Calculated properties

ordered Hf0.5Zr0.5O2 in Pc, monoclinic, yttrium substitutional on hafnium adjacent to a lanthanum substitutional on hafnium, polar orthorhombic phase, Hf and Zr in alternate (001) planes, charge -1, spin 1/2, about C1 symmetry, nucleus: Zr with 7 O at 2.03 to 2.28 Å, 2.07 Å from the atom with the most spin | HSE06 hybrid DFT (remark: this charge is never the stable one; the isotropic part is numerically unsure by about 3 MHz; the isotropic part lacks core polarization) | isotropic ⁹¹Zr HFCC 15.1 MHz
monoclinic ZrO2, niobium substitutional on zirconium adjacent to a gallium substitutional on zirconium, charge +1, spin 1/2, about C1 symmetry, nucleus: Zr with 7 O at 2.04 to 2.31 Å, 2.31 Å from the atom with the most spin | r2SCAN on HSE06 geometries (remark: a lower, rearranged state exists; the isotropic part is numerically unsure by about 3 MHz; the isotropic part lacks core polarization; in a test radical the isotropic part was over 25% off the all-electron value) | isotropic ⁹¹Zr HFCC 8.79 MHz